When an O atom (neighbours Ga at 1.76 Å (which has 4 O), Ga at 1.79 Å (4 O)) in amorphous InGaZnO4 of low density (5.53 g/cm³) (defect-free, quenched sample 5) is calculated with LAK ΔSCF on r²SCAN geometries (remark: not checked against measurements; a learned potential made the glass), the ΔEB(O 1s) with respect to the pristine-film O average is -0.66 eV.
We ran r²SCAN ΔSCF on As on Si's site next to interstitial O in α-quartz SiO2 in P3221 (charge -1, atom: O with 1 Si at 1.70 Å and 1 As at 1.79 Å, part of the defect) (remark: such values missed their lab check) and found that its O 1s BE shift vs. pristine crystal is -2.47 eV, its O 1s initial-state CLS vs. defect-free bulk is -1.73 eV and its final-state term of the O 1s CLS (referenced to the defect-free bulk) is -0.74 eV.